At the hybrid DFT (HSE06) level, a molybdenum-on-antimony substitution in stibnite antimony trisulfide in Pnma, orthorhombic (substitutional on Wyckoff letter c (multiplicity 4), sulfur coordination number 5, mean neighbour distance 2.70 Å) shows a distance from the Mo atom to its nearest neighbour, S (charge +3) of 2.20 Å, a displacement of the Mo atom from the lattice site (charge +3) of 0.28 Å, a distance from the Mo atom to its nearest neighbour, S (charge +2) of 2.22 Å, a displacement of the Mo atom from the lattice site (charge +2) of 0.25 Å, a distance from the Mo atom to its nearest neighbour, S (charge +1) of 2.40 Å and a displacement of the Mo atom from the lattice site (charge +1) of 0.34 Å.